At the r2SCAN ΔSCF level, an In atom (neighbours O at 2.06, 2.08, 2.10 and 2.10 Å; nearest metal Ga at 3.19 Å; 3.4 Å from the defect) at interstitial H (charge +1; as a hydroxyl; nearest metals Ga at 2.4 Å, Zn at 2.6 Å, Ga at 2.7 Å, Ga at 3.3 Å and In at 3.4 Å) in a-In–Ga–Zn–O with cation ratio In:Ga:Zn = 1:2:1 (remark: not checked against measurements; a learned potential made the glass; without the cell's charged background, about 0.2 eV higher per unit of positive charge) shows a core-level In 3d binding-energy shift (relative to its element's mean in the defect-free film) of 1.00 eV.
According to r2SCAN ΔSCF on HSE06 geometries, an In atom (bonded to 5 O at 2.05 to 2.34 Å and 1 F at 2.32 Å; bonded to the added F; 3.3 Å into the amorphous In3GaZn2O8 from the interface) at an O vacancy with added F (charge +1; 2.8 Å into the amorphous In3GaZn2O8 from the interface) in a stack of a-HfO2 on a-In3GaZn2O8 (remark: atoms' shifts narrowly missed their lab check; one small model of the interface) has a core-level In 3d binding-energy shift (relative to the mean line inside the amorphous In3GaZn2O8 without the defect) of 0.47 eV.
At the r2SCAN ΔSCF level, an In atom (with a share of the trapped electrons; neighbours O at 2.04, 2.09 and 2.11 Å; nearest metal In at 2.88 Å; 1.65 Å from the defect) at an O vacancy (charge 0; the missing O was bonded to 3 In; nearest metals In at 1.6 Å, In at 1.7 Å, In at 2.0 Å and In at 3.8 Å) in a-In-Zn-O (cation ratio In:Zn = 5:1) (remark: not checked against measurements; a learned potential made the glass) shows a core-level In 3d binding-energy shift (relative to its element's mean in the defect-free film) of -0.06 eV.
According to HSE06 ΔSCF on r2SCAN geometries, an In atom (with a share of the trapped electrons; neighbours O at 2.19, 2.32, 2.33 and 2.62 Å; nearest metal In at 2.94 Å; 1.34 Å from the defect) at an O vacancy (charge 0; the missing O was bonded to 2 In and 1 Ga; nearest metals In at 1.3 Å, In at 1.9 Å, Ga at 2.6 Å, Zn at 3.1 Å and In at 3.9 Å) in a-In–Ga–Zn–O with cation ratio In:Ga:Zn = 4:1:1 (remark: not checked against measurements; a learned potential made the glass) has a core-level In 3d binding-energy shift (relative to its element's mean in the defect-free film) of 0.04 eV.
According to HSE06 ΔSCF on r2SCAN geometries, an In atom (with a share of the trapped electrons; neighbours O at 2.09, 2.16, 2.25 and 2.28 Å; nearest metal In at 2.84 Å; 1.96 Å from the defect) at an O vacancy (charge 0; the missing O was bonded to 4 In; nearest metals In at 1.4 Å, In at 2.0 Å, In at 2.4 Å, In at 2.8 Å and Zn at 3.7 Å) in amorphous In-Zn oxide (In:Zn = 2:1) (remark: not checked against measurements; a learned potential made the glass) has a core-level In 3d binding-energy shift (relative to its element's mean in the defect-free film) of -0.14 eV.
According to LAK ΔSCF on r2SCAN geometries, an In atom (neighbours O at 2.14, 2.14, 2.15, 2.18 and 2.22 Å; nearest metal Ga at 3.03 Å; 2.02 Å from the defect) at an O vacancy (charge +2; the missing O was bonded to 3 In; nearest metals In at 2.0 Å, In at 2.3 Å, In at 2.4 Å, Ga at 3.1 Å and Ga at 3.4 Å) in a-In–Ga–Zn–O with cation ratio In:Ga:Zn = 3:2:1 (remark: not checked against measurements; a learned potential made the glass; without the cell's charged background, about 0.2 eV higher per unit of positive charge) has a core-level In 3d binding-energy shift (relative to its element's mean in the defect-free film) of 0.79 eV.
At the HSE06 ΔSCF on r2SCAN geometries level, an In atom (with a share of the trapped electrons; neighbours O at 2.17, 2.19, 2.29 and 2.32 Å; nearest metal Zn at 2.57 Å; 4.3 Å from the defect) at interstitial H (charge -1; as a hydroxyl; nearest metals Zn at 2.3 Å, Ga at 2.3 Å, In at 2.5 Å, Ga at 2.8 Å and Ga at 3.0 Å) in a-In–Ga–Zn–O with cation ratio In:Ga:Zn = 1:4:1 (remark: not checked against measurements; a learned potential made the glass; metals trap two of the electrons, and in HSE06 such forms are almost never as stable as charge +1; without the cell's charged background, about 0.2 eV higher per unit of positive charge) shows a core-level In 3d binding-energy shift (relative to its element's mean in the defect-free film) of -0.62 eV.
At the HSE06 ΔSCF on r2SCAN geometries level, an In atom (with a share of the trapped electrons; neighbours O at 2.07, 2.19 and 2.27 Å; nearest metal In at 3.05 Å; 4.07 Å from the defect) at interstitial H (charge -1; as a hydroxyl; nearest metals In at 2.6 Å, In at 2.7 Å, In at 2.8 Å, In at 2.8 Å and In at 2.9 Å) in non-crystalline In2O3 (remark: not checked against measurements; a learned potential made the glass; metals trap two of the electrons, and in HSE06 such forms are almost never as stable as charge +1; includes a lasting rearrangement of the glass; without the cell's charged background, about 0.2 eV higher per unit of positive charge) shows a core-level In 3d binding-energy shift (relative to its element's mean in the defect-free film) of -0.24 eV.
At the r2SCAN ΔSCF level, an In atom (with a share of the trapped electrons; neighbours O at 2.07, 2.21, 2.27 and 2.46 Å; nearest metal Zn at 2.55 Å; 1.76 Å from the defect) at an O vacancy (charge 0; the missing O was bonded to 1 In and 2 Zn; nearest metals Zn at 1.2 Å, In at 1.8 Å, Zn at 2.5 Å, Zn at 3.3 Å and Zn at 3.3 Å) in a-In–Ga–Zn–O with cation ratio In:Ga:Zn = 2:1:3 (remark: not checked against measurements; a learned potential made the glass) shows a core-level In 3d binding-energy shift (relative to its element's mean in the defect-free film) of -0.22 eV.
According to LAK ΔSCF on r2SCAN geometries, an In atom (neighbours O at 2.04, 2.09, 2.14, 2.16 and 2.29 Å; nearest metal In at 3.07 Å; 2.15 Å from the defect) at an O vacancy (charge +2; the missing O was bonded to 3 In; nearest metals In at 2.1 Å, In at 2.3 Å, In at 2.4 Å, In at 3.0 Å and In at 3.2 Å) in a-In–Ga–Zn–O with cation ratio In:Ga:Zn = 5:1:6 (remark: not checked against measurements; a learned potential made the glass; without the cell's charged background, about 0.2 eV higher per unit of positive charge) has a core-level In 3d binding-energy shift (relative to its element's mean in the defect-free film) of 0.18 eV.
According to LAK ΔSCF on r2SCAN geometries, an In atom (with a share of the trapped electrons; neighbours O at 2.06, 2.16, 2.18 and 2.43 Å; nearest metal In at 2.85 Å; 2.09 Å from the defect) at an O vacancy holding one H (charge -1; as H on metal; the missing O was bonded to 3 In and 1 Zn; nearest metals In at 2.1 Å, In at 2.1 Å, Zn at 2.2 Å, In at 2.6 Å and Zn at 3.7 Å) in a-In–Ga–Zn–O with cation ratio In:Ga:Zn = 10:1:1 (remark: not checked against measurements; a learned potential made the glass; it may ionize in a larger cell; metals trap two of the electrons, and in HSE06 such forms are almost never as stable as charge +1; without the cell's charged background, about 0.2 eV higher per unit of positive charge) has a core-level In 3d binding-energy shift (relative to its element's mean in the defect-free film) of -0.34 eV.
At the r2SCAN ΔSCF on HSE06 geometries level, an In atom (bonded to 6 O at 2.05 to 2.49 Å; 2.5 Å from the defect's centre; 1.5 Å into the amorphous InGa3Zn2O8 from the interface) at an O vacancy with added 2 H (charge +2; 0.1 Å into the amorphous Al2O3 from the interface) in a stack of a-Al2O3 on a-InGa3Zn2O8 (remark: atoms' shifts narrowly missed their lab check; one small model of the interface; includes a wider rearrangement of the stack) shows a core-level In 3d binding-energy shift (relative to the mean line inside the amorphous InGa3Zn2O8 without the defect) of 0.66 eV.
According to HSE06 ΔSCF on r2SCAN geometries, an In atom (neighbours O at 2.05, 2.11, 2.18, 2.20, 2.26 and 2.58 Å; nearest metal Ga at 3.11 Å; 2.55 Å from the defect) at interstitial H (charge +1; as a hydroxyl; nearest metals In at 2.5 Å, In at 2.6 Å, Ga at 2.6 Å, In at 3.0 Å and In at 3.3 Å) in a-In-Ga-O (cation ratio In:Ga = 2:1) (remark: not checked against measurements; a learned potential made the glass; without the cell's charged background, about 0.2 eV higher per unit of positive charge) has a core-level In 3d binding-energy shift (relative to its element's mean in the defect-free film) of 0.23 eV.
According to HSE06 ΔSCF on r2SCAN geometries, an In atom (neighbours O at 2.11, 2.15, 2.21 and 2.32 Å; H at 1.80 Å; nearest metal Zn at 3.01 Å; 1.8 Å from the defect) at an O vacancy holding two H (charge 0; as two H on metals; the missing O was bonded to 1 In and 3 Zn; nearest metals Zn at 1.9 Å, Zn at 2.0 Å, In at 2.1 Å, Zn at 2.7 Å and Zn at 2.9 Å) in a-In-Zn-O (cation ratio In:Zn = 1:2) (remark: not checked against measurements; a learned potential made the glass) has a core-level In 3d binding-energy shift (relative to its element's mean in the defect-free film) of 0.16 eV.
At the LAK ΔSCF on r2SCAN geometries level, an In atom (neighbours O at 2.06, 2.10 and 2.10 Å; H at 1.68 Å; nearest metal Ga at 3.39 Å; 1.68 Å from the defect) at interstitial H (charge -1; as H on metal; nearest metals In at 1.7 Å, Ga at 2.7 Å, In at 2.8 Å, Ga at 2.8 Å and Ga at 3.4 Å) in a-In-Ga-O (cation ratio In:Ga = 1:1) (remark: not checked against measurements; a learned potential made the glass; usually not the lowest form at this charge; without the cell's charged background, about 0.2 eV higher per unit of positive charge) shows a core-level In 3d binding-energy shift (relative to its element's mean in the defect-free film) of 0.34 eV.
At the LAK ΔSCF on r2SCAN geometries level, an In atom (with a share of the trapped electrons; neighbours O at 2.18, 2.22 and 2.24 Å; H at 2.45 Å; nearest metal Zn at 2.98 Å; 1.72 Å from the defect) at an O vacancy holding one H (charge -1; as H on metal; the missing O was bonded to 2 In and 1 Zn; nearest metals In at 1.7 Å, Zn at 1.8 Å, In at 2.6 Å, Zn at 2.8 Å and In at 3.0 Å) in a-In-Zn-O (cation ratio In:Zn = 1:5) (remark: not checked against measurements; a learned potential made the glass; it may ionize in a larger cell; metals trap two of the electrons, and in HSE06 such forms are almost never as stable as charge +1; without the cell's charged background, about 0.2 eV higher per unit of positive charge) shows a core-level In 3d binding-energy shift (relative to its element's mean in the defect-free film) of -0.50 eV.
At the HSE06 ΔSCF on r2SCAN geometries level, a random atom in amorphous In-Ga-Zn oxide (In:Ga:Zn = 2:1:1) (defect-free) (remark: not checked against measurements; a learned potential made the glass) shows a core-level In 3d binding-energy shift (relative to its element's mean in the defect-free film, mean over 16 sites) of -0.04 eV, a core-level In 3d binding-energy shift (relative to its element's mean in the defect-free film, lowest of 16 sites) of -0.62 eV, a core-level In 3d binding-energy shift (relative to its element's mean in the defect-free film, highest of 16 sites) of 0.75 eV, a scatter (1σ) of the core-level In 3d binding-energy shift (over 16 sites) of 0.32 eV, a core-level In 3d binding-energy shift (relative to its element's mean in the defect-free film, mean over the 7 sites where it's bonded to 5 O) of 0.09 eV and a core-level In 3d binding-energy shift (relative to its element's mean in the defect-free film, mean over the 9 sites where it's bonded to 6 O) of -0.14 eV.
According to r2SCAN ΔSCF on HSE06 geometries, an In atom (bonded to 4 O at 2.05 to 2.07 Å; 3.0 Å from the defect's centre; 5.4 Å into the amorphous InGa3Zn2O8 from the other interface) at an O vacancy with added 2 H (charge +4; 6.2 Å into the amorphous InGa3Zn2O8 from the interface) in a stack of a-HfO2 on a-InGa3Zn2O8 (remark: atoms' shifts narrowly missed their lab check; one small model of the interface; includes a wider rearrangement of the stack; atoms move off their sites; the passivant doesn't stay bonded at the defect) has a core-level In 3d binding-energy shift (relative to the same atom without the defect) of 0.78 eV.
According to LAK ΔSCF on r2SCAN geometries, an In atom (with a share of the trapped electrons; neighbours O at 2.10, 2.15, 2.32 and 2.49 Å; nearest metal Zn at 2.54 Å; 1.97 Å from the defect) at an O vacancy with one H 2.2 Å away (charge -1; as H on metal; the missing O was bonded to 2 In and 1 Zn; the metals nearest to the vacant site are Zn at 1.7 Å, In at 2.0 Å, In at 2.4 Å, Zn at 2.9 Å and Ga at 3.5 Å) in a-In–Ga–Zn–O with cation ratio In:Ga:Zn = 2:1:2 (remark: not checked against measurements; a learned potential made the glass; metals trap two of the electrons, and in HSE06 such forms are almost never as stable as charge +1; without the cell's charged background, about 0.2 eV higher per unit of positive charge) has a core-level In 3d binding-energy shift (relative to its element's mean in the defect-free film) of -0.51 eV.
According to HSE06 ΔSCF, an In atom (bonded to 6 O at 2.13 to 2.31 Å; bonded to the added O; 0.7 Å into the amorphous InGaZn4O7 from the interface) at interstitial O (charge 0; 1.4 Å into the amorphous Al2O3 from the interface) in a stack of a-Al2O3 on a-InGaZn4O7 (remark: atoms' shifts narrowly missed their lab check; one small model of the interface; includes a wider rearrangement of the stack; atoms move off their sites) has a core-level In 3d binding-energy shift (relative to the same atom without the defect) of -0.03 eV.
According to HSE06 ΔSCF on r2SCAN geometries, an In atom (with a share of the trapped electrons; neighbours O at 2.10, 2.38 and 2.54 Å; nearest metal Ga at 3.04 Å; 2.52 Å from the defect) at an O vacancy holding one H (charge -1; as H on metal; the missing O was bonded to 1 In and 3 Ga; nearest metals Ga at 1.7 Å, Ga at 1.9 Å, Ga at 2.2 Å, In at 2.5 Å and Ga at 3.4 Å) in a-In-Ga-O (cation ratio In:Ga = 1:2) (remark: not checked against measurements; a learned potential made the glass; it may ionize in a larger cell; metals trap two of the electrons, and in HSE06 such forms are almost never as stable as charge +1; without the cell's charged background, about 0.2 eV higher per unit of positive charge) has a core-level In 3d binding-energy shift (relative to its element's mean in the defect-free film) of -1.21 eV.
At the r2SCAN ΔSCF level, an In atom (neighbours O at 2.07, 2.09, 2.09, 2.16 and 2.24 Å; nearest metal Zn at 2.98 Å; 2.87 Å from the defect) at interstitial H (charge +1; as a hydroxyl; nearest metals Ga at 2.5 Å, In at 2.6 Å, In at 2.6 Å, In at 2.9 Å and In at 3.1 Å) in a-In–Ga–Zn–O with cation ratio In:Ga:Zn = 5:1:3 (remark: not checked against measurements; a learned potential made the glass; without the cell's charged background, about 0.2 eV higher per unit of positive charge) shows a core-level In 3d binding-energy shift (relative to its element's mean in the defect-free film) of 0.21 eV.
According to r2SCAN ΔSCF on HSE06 geometries, an In atom (bonded to 5 O at 2.08 to 2.19 Å; 2.7 Å from the defect's centre; 3.5 Å into the amorphous In2O3 from the interface) at interstitial H (charge +1; 2.1 Å into the amorphous In2O3 from the interface) in a stack of a-HfO2 on a-In2O3 (remark: atoms' shifts narrowly missed their lab check; one small model of the interface) has a core-level In 3d binding-energy shift (relative to the same atom without the defect) of 0.39 eV.